First-principles data

Crystal, System, Functional, Remark, "Common logarithm of the net per-site reaction rate in s⁻¹ at 150 °C, competition from other reactions ignored", "Common logarithm of the net per-site reaction rate in s⁻¹ at 250 °C, competition from other reactions ignored", "Common logarithm of the net per-site reaction rate in s⁻¹ at 350 °C, competition from other reactions ignored"
amorphous HfO2 film surface with an areal OH density of 6.7/nm², "reaction O-H* + Hf(NMe2)4 → O-Hf(NMe2)3* + HNMe2 (Hf(NMe2)4 = tetrakis(dimethylamido)hafnium) at a full inhibitor layer of phenylphosphonic acid (bound by PhPO3H2 + OH* → PC6H5O3* + H* + H2O; 3.3 per nm²), in-plane cell area 1.19 nm², pressure of the gas 10 Pa", transition-state theory on ωB97M-V//r²SCAN+rVV10, "not checked against measurements; a lower path may exist; a surface atom is drawn up, over an unknown barrier; one patch of a glass that a learned potential made; with estimated vibrations", -23.4, -20.0, -17.6